Computed values

## MnPd5Au2 in I4/mmm
r2SCAN results
field gradient Vzz (Au): 9.43 ×10²¹ V/m²
field gradient's asymmetry (Au): 0.36

## ordered AgIn0.5Al0.5Se2 in I-4, Cr-for-In substitution (Cr_In)
DD-RSH-CAM results
transition level above valence band (0/-1): 0.83 eV
transition level below conduction band (0/-1): 1.27 eV

## Ba2FeInO5 in Cmc21
r2SCAN results
slowest magnon speed: 0.16 km/s

## Sc4Co2In5 in P2/m
r²SCAN + SOC results
orbital moments (spins along [1 0 −0.06], Co): 0.055 μB
orbital moments (spins along [0.20 0 1], Co): 0.059 μB

## BaPtZn in P63/mmc
r2SCAN results
field gradient Vzz (Pt): 20.1 ×10²¹ V/m²
field gradient's asymmetry (Pt): 0.00

## wurtzite-stannite Li2CdGeS4
r2SCAN results
ideal switching field upper bound: 39.9 MV/cm

## zinc blende Ge0.5Si0.5 in F-43m, La-for-Si substitution (La_Si), under the most favorable growth conditions for the defect
r²SCAN with HSE06 band edges results
remark: further charges may be stable
formation energy with Fermi level at valence band top (charge +1): 3.73 eV

## MgCoRuSn in F-43m
r2SCAN results
Neel temperature: 439 K
mean field temperature: 557 K
fastest magnon speed: 240 km/s